Simulation summary

tetragonal intermetallic HfNiPd (111) in P4/nmm, spin-unpolarized | r2SCAN meta-GGA | surface energy σ: 1.77 J m⁻²
monoclinic intermetallic Zr4W3Mo3Re2 (31-1) in C2/m | r2SCAN meta-GGA | surface energy σ: 3.03 J m⁻²